Computed values

Compound & System & Functional & Remark & Maximum mean magnitude of the ⁶⁷Zn nuclear quadrupole coupling constant C_Q over 8 quenched samples [MHz] & 1σ configurational spread of the mean ⁶⁷Zn quadrupole coupling magnitude C_Q among 8 quenched configurations [MHz] & Average magnitude of the ⁷¹Ga quadrupole coupling constant C_Q, mean of 8 quenched samples [MHz] & Average magnitude of the ⁷¹Ga quadrupole coupling constant C_Q, minimum of 8 quenched samples [MHz] & Gallium-71 mean absolute C_Q (max of 8 quenched samples) [MHz] & 1σ scatter of the mean quadrupole coupling constant magnitude C_Q of ⁷¹Ga over 8 quenched samples [MHz] \\
\hline
amorphous 1:3:6 indium-gallium-zinc oxide & defect-free & HSE06 on r2SCAN geometries & such values missed their lab check; a learned potential made the glass & 25.1 & 1.4 & 16.8 & 14.6 & 19.8 & 2.1 \\